Ba-substituted polar orthorhombic ZrO2 with Ba on 3.12% of cation sites and 1.56% of the O sites vacant to compensate it, Zr31BaO63 SQS (one configuration), (111) film, in-plane strain +1% biaxial, single domain, long axis labelled 1, polarization axis labelled 3 with its sense taken from the fluorite parent; LDA (remark: not checked against measurements); effective piezoelectric coefficient d33,f of a clamped film along the film normal -1.71 pm/V
Ba-substituted polar orthorhombic Hf0.5Zr0.5O2 with Ba on 3.12% of cation sites and 1.56% of the O sites vacant to compensate it, Zr16Hf15BaO63 SQS (one configuration), (111) film, in-plane strain +1% biaxial, single domain, long axis labelled 1, polarization axis labelled 3 with its sense taken from the fluorite parent; r²SCAN (remark: not checked against measurements); effective piezoelectric coefficient d33,f of a clamped film along the film normal -2.59 pm/V
wurtzite AlN alloyed with B at 8.33% of the cation sites, (0001) monodomain film, in-plane biaxial strain +3%, a single quasi-random Al44B4N48 configuration; r²SCAN (remark: the same calculation in r2SCAN+rVV10 missed its lab check); effective piezoelectric coefficient d33,f of a clamped film along the film normal 6.78 pm/V
polar o-HfO2 with 6.25% of the cations replaced by Ce, Hf30Ce2O64 SQS (one configuration), (111) film, in-plane strain -3% biaxial, single domain, long axis labelled 1, polarization axis labelled 3 with its sense taken from the fluorite parent; GGA-PBEsol (remark: not checked against measurements); effective piezoelectric coefficient d33,f of a clamped film along the film normal -4.13 pm/V
polar orthorhombic (Pca21) HfO2 with Mn on 9.38% of the cation sites and compensating vacancies on 4.69% of the O sites, stress-free, one quasi-random Hf29Mn3O61 cell, single domain, axis 1 the long one and 3 along the polarization as counted from fluorite; r²SCAN (remark: not checked against measurements; the polar phase is strongly distorted); piezoelectric strain coefficient d33,f of a laterally clamped film, along c 2.05 pm/V
Pca2₁ HfO2, (001)-oriented film, ε = +3% (biaxial), monodomain, x1 along the long cell axis, x3 along P referenced to fluorite; r2SCAN+rVV10 (remark: not checked against measurements); effective piezoelectric coefficient d33,f of a clamped film along the film normal -7.05 pm/V
Al,Ti-codoped polar orthorhombic (Pca2_1) HfO2 with Al on 6.25% and Ti on 3.12% of the cation sites and compensating vacancies on 1.56% of the O sites, 0 GPa, Hf29Al2TiO63 quasirandom supercell, single configuration, single domain, 1-axis on the long axis, 3-axis on the polarization vector as defined from cubic fluorite; r²SCAN (remark: not checked against measurements); piezoelectric strain coefficient d33,f of a laterally clamped film, along c -4.65 pm/V
polar orthorhombic (Pca21) Hf0.5Zr0.5O2 with Gd on 12.5% of the cation sites and compensating vacancies on 3.12% of the O sites, (001) film at -2% biaxial strain, one quasi-random Hf14Zr14Gd4O62 cell, single domain, axis 1 the long one and 3 along the polarization as counted from fluorite; r2SCAN+rVV10 (remark: not checked against measurements); effective piezoelectric coefficient d33,f of a clamped film along the film normal -1.08 pm/V